Calculated properties

When monoclinic Rb3NpO4(OH)2·H2O (P2_1/c) is calculated with r2SCAN shifted to the HSE06 gap+SOC, the n(589 nm) nearly ⊥ bc is 1.67, the refractive index at 589 nm for light polarized along b is 1.72 and the refractive index (589 nm, 3° from c) is 1.79.
We ran r2SCAN shifted to the HSE06 gap on rhombohedral GaNb3(PO4)6 (R3) and found that its real part of the refractive index at 589 nm with the electric field perpendicular to c is 1.82 and its refractive index for 589 nm light polarised parallel to the c-axis is 1.81.
We ran r2SCAN shifted to the HSE06 gap on monoclinic Cs2AgH3 (C2/c) and found that its index of refraction at 26° to the a-axis for a wavelength of 589 nm is 1.87, its refractive index (589 nm, 55° from c) is 1.90 and its refractive index at 589 nm for light polarized along b is 1.92.
We ran r2SCAN shifted to the HSE06 gap on tetragonal La2AgCuO2Se2 (P-4m2) and found that its real part of the refractive index at 589 nm with the electric field perpendicular to c is 2.78 and its refractive index for 589 nm light polarised parallel to the c-axis is 2.71.
When Mg2TaWO6 (R3) is calculated with r2SCAN+U shifted to the HSE06 gap, the real part of the refractive index at 589 nm with the electric field perpendicular to c is 2.44 and the refractive index for 589 nm light polarised parallel to the c-axis is 2.48.
We ran r2SCAN shifted to the HSE06 gap+SOC on trigonal PaPdGeH (P3m1) and found that its real part of the refractive index at 589 nm with the electric field perpendicular to c is 3.91 and its refractive index for 589 nm light polarised parallel to the c-axis is 3.52.
When monoclinic Ag3OsBr2F6 (C2/m) is calculated with r2SCAN shifted to the HSE06 gap, the refractive index (589 nm, 6° from c) is 2.05, the refractive index at 589 nm for light polarized along b is 2.28 and the n(589 nm) nearly ⊥ bc is 2.53.
We ran r2SCAN shifted to the HSE06 gap on monoclinic NaPuO4 (P2_1/c) and found that its refractive index (589 nm, 49° from c) is 2.09, its refractive index at 589 nm for light polarized along b is 2.23 and its index of refraction at 30° to the a-axis for a wavelength of 589 nm is 2.27.
When monoclinic Pa2H4Te3 (C2/m) is calculated with r2SCAN shifted to the HSE06 gap, the refractive index at 589 nm for light polarized along b is 4.06, the refractive index (589 nm, 34° from c) is 4.84 and the index of refraction at 25° to the a-axis for a wavelength of 589 nm is 5.97.
We ran r2SCAN shifted to the HSE06 gap on orthorhombic ordered Mg0.5Hg0.5S (Pmc2_1) and found that its RI at 589 nm (along a) is 2.58, its refractive index at 589 nm for light polarized along b is 2.51 and its refractive index for 589 nm light polarised parallel to the c-axis is 2.53.
We ran r2SCAN shifted to the HSE06 gap on triclinic FeAl2Se3S (P1) and found that its refractive index (589 nm, 36° from c) is 2.23, its refractive index (589 nm, 58° from c) is 2.24 and its index of refraction at 31° to the a-axis for a wavelength of 589 nm is 2.25.
When monoclinic La2O2(O2) (C2/m) is calculated with r2SCAN shifted to the HSE06 gap, the refractive index (589 nm, 40° from c) is 1.95, the index of refraction at 44° to the a-axis for a wavelength of 589 nm is 2.01 and the refractive index at 589 nm for light polarized along b is 2.05.
We ran r2SCAN shifted to the HSE06 gap on monoclinic SrPu(PO4)2 (C2/m) and found that its refractive index at 589 nm for light polarized along b is 1.74, its index of refraction at 22° to the a-axis for a wavelength of 589 nm is 1.75 and its refractive index (589 nm, 24° from c) is 1.80.
When orthorhombic Cs2Hg3Se4 (Ibam) is calculated with r2SCAN+rVV10 shifted to the HSE06 gap, the RI at 589 nm (along a) is 2.71, the refractive index at 589 nm for light polarized along b is 2.58 and the refractive index for 589 nm light polarised parallel to the c-axis is 2.69.
When trigonal KFeInH6 (P312) is calculated with r2SCAN shifted to the HSE06 gap, the real part of the refractive index at 589 nm with the electric field perpendicular to c is 2.12 and the refractive index for 589 nm light polarised parallel to the c-axis is 1.82.
We ran r2SCAN shifted to the HSE06 gap on orthorhombic K2Cu(CO3)2 (Fdd2) and found that its RI at 589 nm (along a) is 1.54, its refractive index at 589 nm for light polarized along b is 1.73 and its refractive index for 589 nm light polarised parallel to the c-axis is 1.60.
We ran r2SCAN+rVV10 shifted to the HSE06 gap on Mg2SBr2 (P-3m1) and found that its real part of the refractive index at 589 nm with the electric field perpendicular to c is 2.04 and its refractive index for 589 nm light polarised parallel to the c-axis is 2.02.
When monoclinic TmScO2Te (P2_1/m) is calculated with r2SCAN shifted to the HSE06 gap, the refractive index at 589 nm normal to the bc plane is 2.50, the refractive index at 589 nm for light polarized along b is 2.54 and the refractive index for 589 nm light polarised parallel to the c-axis is 2.71.
We ran r2SCAN shifted to the HSE06 gap on BaZn2O3 (Immm) and found that its RI at 589 nm (along a) is 2.05, its refractive index at 589 nm for light polarized along b is 2.04 and its refractive index for 589 nm light polarised parallel to the c-axis is 2.05.
We ran r2SCAN shifted to the HSE06 gap on orthorhombic Nd2NCl2F (Ibam) and found that its RI at 589 nm (along a) is 2.09, its refractive index at 589 nm for light polarized along b is 2.12 and its refractive index for 589 nm light polarised parallel to the c-axis is 2.19.
When KMnTiS3 (P-1) is calculated with r2SCAN shifted to the HSE06 gap, the index of refraction at 6° to the a-axis for a wavelength of 589 nm is 2.32, the n(589 nm) at 12° from the b axis is 2.58 and the refractive index at 589 nm nearly normal to the ab plane is 3.99.
We ran r2SCAN+U shifted to the HSE06 gap on tetragonal LiFe(SeO3)2 (I-42d) and found that its real part of the refractive index at 589 nm with the electric field perpendicular to c is 1.89 and its refractive index for 589 nm light polarised parallel to the c-axis is 1.96.
When rhombohedral K3NaOsO6 (R-3c) is calculated with r2SCAN shifted to the HSE06 gap, the real part of the refractive index at 589 nm with the electric field perpendicular to c is 2.30 and the refractive index for 589 nm light polarised parallel to the c-axis is 2.31.
When monoclinic tin(II) hydroxychloride (C2/m) is calculated with r2SCAN+rVV10 shifted to the HSE06 gap, the refractive index (589 nm, 17° from c) is 2.05, the refractive index at 589 nm for light polarized along b is 2.24 and the index of refraction at 11° to the a-axis for a wavelength of 589 nm is 2.37.
When triclinic MgH10As4O16 (P-1) is calculated with r2SCAN+rVV10 shifted to the HSE06 gap, the refractive index (589 nm, 42° from c) is 1.59, the n(589 nm) at 28° from the b axis is 1.63 and the index of refraction at 34° to the a-axis for a wavelength of 589 nm is 1.66.
We ran r2SCAN shifted to the HSE06 gap on hexagonal Mg8ZnN6 (P6_3/mcm) and found that its real part of the refractive index at 589 nm with the electric field perpendicular to c is 2.32 and its refractive index for 589 nm light polarised parallel to the c-axis is 2.37.
When monoclinic SrPb2GeTe4 (P2/m) is calculated with r2SCAN shifted to the HSE06 gap+SOC, the refractive index at 589 nm for light polarized along b is 4.48, the refractive index (589 nm, 48° from c) is 4.32 and the index of refraction at 29° to the a-axis for a wavelength of 589 nm is 4.78.
We ran r2SCAN+rVV10 shifted to the HSE06 gap on tetragonal Fr2GeCl4 (I4/mmm) and found that its real part of the refractive index at 589 nm with the electric field perpendicular to c is 2.49 and its refractive index for 589 nm light polarised parallel to the c-axis is 1.93.
When melilite Sr2CoGe2O7 is calculated with r2SCAN+U shifted to the HSE06 gap, the real part of the refractive index at 589 nm with the electric field perpendicular to c is 1.76 and the refractive index for 589 nm light polarised parallel to the c-axis is 1.79.
We ran r2SCAN+U shifted to the HSE06 gap on Li2CeVO4 (I-4m2) and found that its real part of the refractive index at 589 nm with the electric field perpendicular to c is 2.87 and its refractive index for 589 nm light polarised parallel to the c-axis is 3.15.
When monoclinic CsSrZnCl5 (C2/c) is calculated with r2SCAN+rVV10 shifted to the HSE06 gap, the index of refraction at 13° to the a-axis for a wavelength of 589 nm is 1.63, the refractive index (589 nm, 11° from c) is 1.64 and the refractive index at 589 nm for light polarized along b is 1.64.
We ran r2SCAN+rVV10 shifted to the HSE06 gap on BiPdScSe3 (P21/m) and found that its index of refraction at 6° to the a-axis for a wavelength of 589 nm is 3.94, its refractive index at 589 nm nearly normal to the ab plane is 5.03 and its refractive index at 589 nm for light polarized along b is 5.24.